First-principles data

| Compound | Space group | Case | experiment | Method | Calculated bandgap energy [eV] |
|---|---|---|---|---|---|
| CaTaIr | P4/nmm, no. 129 | - | - | HSE03+SOC | 0.0 |
| ZrTaC | C2/m | - | - | HSE06 | 0.0 |
| PbZn3Se2Te2 | R3m, no. 160 | lattice parameters set to HgZn3Se2Te2 values | - | LDA | 0.6 |
| Ti2NbMoN2 | P4mm, no. 99 | - | - | HSE06 | 0.0 |
| TiAg2 | P6/mmm, no. 191 | - | - | HISS | 0.0 |
| Cd4SSeTe2 | P-42m, no. 111 | - | - | PBE0 | 1.8 |
| Ga2O3 (gallium sesquioxide) | R-3, no. 148 | external pressure of 6 GPa | Ga2O3 (phase not stated): band gap 4.8 eV (native surface oxide on Ga) | r²SCAN+D3(BJ) | 3.8 |
| K2AgCuTe2 | P-6m2, no. 187 | - | - | GW (G₀W₀@HSE06) | 1.7 |
| GaCl2Br | C2/m, no. 12 | external pressure of 6 GPa | - | rVV10 | 3.1 |
| CdO (cadmium monoxide) | I4/m, no. 87 | - | CdO (Fm-3m): optical gap 2.3 eV (direct) | DD-r²SCANH | 2.2 |
| RbCd3ZnPAs2 | Pmm2, no. 25 | lattice parameters set to RbMg3ZnPAs2 values | - | mBEEF | 0.6 |
| HfNb3Zn4 | I4/mmm, no. 139 | - | - | sX-LDA | 0.0 |
| Be2PAt | I-42d | - | - | N12-SX | 2.2 |
| AlNb2W3 | P4/mmm, no. 123 | - | - | HSE06 | 0.0 |
| Ag3BiS4 | C2/m | on the lattice of Ag3BiSe4 | - | r²SCAN | 0.0 |
| YPd4CuGa2 | P4/mmm, no. 123 | - | - | HISS+SOC | 0.0 |